Calculated properties

[GGA-PBEsol] rhombohedral In7PAs5Sb (space group R3m): density = 5.499 g/cm³, mean distance to the nearest neighbour = 2.630 Å, lattice constant a = 4.328 Å, lattice constant c = 74.32 Å, mean distance from the In site to its 4 nearest neighbours = 2.653 Å